monoclinic NbVC (C2/m, #12), neutral Nb-on-vanadium antisite, pure-element reservoirs, 36-atom supercell / PBEsol / formation enthalpy: -0.2 eV
RhZn7 (Fm-3m), neutral C interstitial, 32-atom cell, Zn-rich / r2SCAN (remark: doubtful) / formation enthalpy: 2.9 eV
rhombohedral Ta2V3Mo (R-3m, #166), neutral Mo-on-vanadium antisite, pure-element reservoirs, 24-atom supercell / HSE06 (remark: doubtful: it includes the strain energy of another functional's geometry) / formation enthalpy: 0.1 eV
hafnium indium carbide MAX phase, neutral Hf-site vacancy, pure-element reservoirs, 32-atom supercell / PBEsol / formation enthalpy: 5.6 eV
tetragonal Pd9CuIn2 (P4/mmm, #123), neutral Cu-on-In antisite, pure-element reservoirs, 24-atom supercell / HSE06 (remark: doubtful: it includes the strain energy of another functional's geometry) / formation enthalpy: 2.0 eV
monoclinic In3AlAs4 (Cm, #8), neutral In-site vacancy (site 2 of 6), pure-element reservoirs, 48-atom supercell / N12 (remark: doubtful: it includes the strain energy of another functional's geometry) / formation enthalpy: 3.3 eV
tetragonal In2Ga3As4Sb (I-4m2, #119), neutral Sb-on-Ga antisite (site 2 of 2), pure-element reservoirs, 30-atom supercell / MACE-MPA-0 (machine-learned potential) / formation enthalpy: 1.5 eV
monoclinic Mg2Y2Cu (C2/c, #15), neutral Y-site vacancy, pure-element reservoirs, 30-atom supercell / r2SCAN+SOC (remark: doubtful: it includes the strain energy of another functional's geometry) / formation enthalpy: 1.9 eV
hexagonal Ba4IrCuZn2 (P-6m2, #187), neutral Ba-site vacancy (next to 3 Ir and 3 Zn), pure-element reservoirs, 32-atom supercell / optPBE-vdW (remark: doubtful: it includes the strain energy of another functional's geometry) / formation enthalpy: 2.1 eV
tetragonal Pt3Cu2 (P4/m, #83), neutral Pt-site vacancy (next to 6 Cu and 6 Pt), Pt-rich limit, 30-atom supercell / r2SCAN / formation enthalpy: 1.3 eV
monoclinic Mg4CdZnSe6 (P2/m, #10), neutral Se-site vacancy (site 4 of 4), pure-element reservoirs, 24-atom supercell / optPBE-vdW (remark: doubtful: it includes the strain energy of another functional's geometry) / formation enthalpy: 3.6 eV
rhombohedral IrPd3Al4 (R3, #146), neutral Al-site vacancy (next to 6 Al, 1 Ir and 6 Pd), pure-element reservoirs, 32-atom supercell / MACE-MPA-0 (machine-learned potential) / formation enthalpy: 2.6 eV
Cd4HgZn3Se8 (Cm), neutral Cd-on-Zn antisite (site 1 of 3), 32-atom cell, from the pure elements / PBEsol / formation enthalpy: 0.2 eV
CaAuBi2 (P4/nmm), neutral Bi-on-Au antisite, 32-atom cell, from the pure elements / HSE06 (remark: doubtful: it includes the strain energy of another functional's geometry) / formation enthalpy: 0.9 eV
tetragonal Ca2HfPt4Ga3 (P-4m2, #115), neutral Hf-on-Pt antisite (site 2 of 3), pure-element reservoirs, 30-atom supercell / PET-OMat-S (machine-learned potential) / formation enthalpy: 1.4 eV
monoclinic Al2TaNbO8 (Cm, #8), neutral O-site vacancy (site 2 of 8), pure-element reservoirs, 36-atom supercell / LDA (remark: doubtful: it includes the strain energy of another functional's geometry) / formation enthalpy: 6.9 eV
orthorhombic GaAl4Se7 (Pmn21, #31), neutral Al-on-Se antisite (site 1 of 4), pure-element reservoirs, 24-atom supercell / r2SCAN+SOC (remark: doubtful: it includes the strain energy of another functional's geometry) / formation enthalpy: 1.9 eV
hexagonal CaPtAs (P-6m2, #187), neutral As-site vacancy, pure-element reservoirs, 24-atom supercell / r2SCAN / formation enthalpy: 3.0 eV
monoclinic Y4SiPTe2 (P2/m, #10), neutral C interstitial, pure-element reservoirs, 32-atom supercell / LDA (remark: doubtful: it includes the strain energy of another functional's geometry) / formation enthalpy: 1.8 eV
trigonal La3Rh2CuIn3 (P31m, #157), neutral In-on-La antisite, pure-element reservoirs, 27-atom supercell / r2SCAN+rVV10 (remark: doubtful: it includes the strain energy of another functional's geometry) / formation enthalpy: 1.7 eV
tetragonal LaPt2Zn4 (P42/mnm, #136), neutral Zn-site vacancy, pure-element reservoirs, 28-atom supercell / PBEsol / formation enthalpy: 1.4 eV
trigonal SrRh2O6 (P-31m, #162), neutral O interstitial, pure-element reservoirs, 27-atom supercell / r2SCAN+D3(BJ)-ATM / formation enthalpy: 0.5 eV
tetragonal YbPd2Si2 (I4/mmm, #139), neutral H interstitial, pure-element reservoirs, 25-atom supercell / PBEsol / formation enthalpy: 0.2 eV
Ba2YAg3Bi4 (P-4m2), neutral Ba vacancy, 30-atom cell, from the pure elements / r2SCAN / formation enthalpy: 2.4 eV
cubic V7Ni (Im-3m, #229), neutral vanadium-site vacancy (next to 2 Ni and 6 V), Ni-rich limit, 32-atom supercell / PBEsol / formation enthalpy: 2.8 eV
hexagonal FrNiBr3 (P63/mmc, #194), neutral Br-site vacancy, pure-element reservoirs, 30-atom supercell / r2SCAN+rVV10 (remark: doubtful: it includes the strain energy of another functional's geometry) / formation enthalpy: 2.6 eV
tetragonal Zr12In3Ga (P4/mmm, #123), neutral In-on-Zr antisite (site 2 of 5), pure-element reservoirs, 32-atom supercell / r2SCAN / formation enthalpy: -0.4 eV
tetragonal NbGeAs (P4/nmm, #129), neutral Nb-on-Ge antisite, pure-element reservoirs, 24-atom supercell / PBEsol / formation enthalpy: 2.5 eV
Ca2Pt2Ge (Fdd2), neutral Ge vacancy, 30-atom cell, from the pure elements / HSE06 (remark: doubtful: it includes the strain energy of another functional's geometry) / formation enthalpy: 2.4 eV
trigonal Zr2TiS6 (P-3m1, #164), neutral S-site vacancy (site 2 of 3), pure-element reservoirs, 36-atom supercell / rVV10 / formation enthalpy: 3.7 eV
trigonal Ti3S5Te (P3m1, #156), neutral O interstitial, pure-element reservoirs, 36-atom supercell / r2SCAN+D3(BJ) / formation enthalpy: -0.7 eV
tetragonal Sc3Pt2Au (P4/mmm, #123), neutral Sc-site vacancy (8-fold site), pure-element reservoirs, 24-atom supercell / r2SCAN (remark: doubtful) / formation enthalpy: 2.9 eV